DFT results

At the r²SCAN level, ScInS₃(10-17) (R3c) (remark: may be polar) shows a surface energy of 0.63 J/m2. At the r²SCAN level, ErCu2In (Fm-3m) shows a shear modulus of 47 GPa and a Young's modulus of 122 GPa. At the r2SCAN+rVV10 level, Ca₁₀AlTi₈NbSi₁₀O₅₀ (P-1) shows a shear modulus of 73 GPa and a Young's modulus of 185 GPa. At the r²SCAN level, Er2Mo2Si2C (C2/m) (remark: 4f moments left out) shows a net magnetic moment of 0.00 μB/atom. At the isotropic Eliashberg theory in PBEsol level, Y₃AsSe₂ (Immm) shows a superconducting temperature by isotropic Eliashberg theory of 0.2 K. At the r2SCAN+rVV10 level, LaIrIn4 (Cmcm) shows a formation energy of -0.57 eV/atom. At the r²SCAN level, Ti₅CuSb₃(11-20) (P6₃/mcm) shows a work function of 4.29 eV. According to r2SCAN+D4, Sb₄S₃ (Pnma) has a volume of 31.0 Å³/atom. According to G₀W₀@r2SCAN, with spin-orbit coupling where it matters, averaged at 300 K, over all directions, KInTe₂ (I4/mcm) has a mean hole mass by G0W0 of 1.041 mₑ. According to r²SCAN, Sc4In2O9 (P-3c1) has a lattice thermal conductivity along a at 300 K by the Boltzmann equation in r2SCAN of 9.47 W/(m K), a lattice thermal conductivity along b at 300 K by the Boltzmann equation in r2SCAN of 9.47 W/(m K), a lattice thermal conductivity along c at 300 K by the Boltzmann equation in r2SCAN of 10.00 W/(m K), a free path beyond which half of the heat is carried at 300 K by the Boltzmann equation in r2SCAN of 93.7 nm, a mean lattice thermal conductivity with one isotope of each element at 300 K by the Boltzmann equation in r2SCAN of 9.70 W/(m K) and a share of the heat-carrying phonons' scattering that is by four-phonon collisions at 300 K by the Boltzmann equation in r2SCAN of 3.5 %. According to TASK, BaHgS₂ (Pmc2₁) has a theoretical band gap of 1.87 eV. According to G₀W₀@r2SCAN, with spin-orbit coupling where it matters, averaged at 300 K, over all directions, SrNb2O6 (P21/c) has a mean electron mass by G0W0 of 1.68 mₑ. According to r2SCAN+rVV10, KInO(001) (C2/m) has a surface energy of 0.35 J/m2. At the r²SCAN level, La₃Mg₂Ga₉ (Immm) shows a density of 6.17 g/cm³, an energy above competing phases of 32 meV/atom, a cohesive energy of 3.48 eV/atom and a states at Fermi level of 0.30 per eV per atom. When HgSO4 (Pmn21) is measured, the density is 6.47 g/cm³ (orthorhombic, 298 K). At the r2SCAN+D4 level, HgSO₄ (Pmn2₁) shows a density of 6.48 g/cm³ and an energy above competing phases of -74 meV/atom. At the PBEsol level, MgTi3 (P63/mmc) shows a net magnetic moment of 0.00 μB/atom.